First-principles data

Task: estimate the r2SCAN + dilute-defect thermodynamics result for NbSi₂ (P6₂22, #180) (Si-rich by 0.2 at.%) (remark: this method missed its lab check on diffusion in compounds; a lower path may exist).
Answer: in-plane (⟂ c) effective diffusion activation energy at 300 °C, Nb vacancy mechanism, including formation and migration terms 4.95 eV, effective activation energy for diffusion in the basal plane via the Nb antisite-vacancy pair at 300 °C (formation + migration) 11.13 eV, effective activation energy for diffusion in the basal plane via the Si antisite-vacancy pair at 300 °C (formation + migration) 4.36 eV, Q_eff for basal-plane diffusion via divacancies at 300 °C, E_f + Em 6.03 eV and in-plane (basal) effective diffusion activation energy for interstitial Nb at 300 °C, sum of formation and migration energies 9.30 eV